Calculated properties

Q: What does r²SCAN give for tetragonal Na2 O4 Si1 Tl2 (I-42m)?
A: The atomic volume is 18.8 Å³ per atom.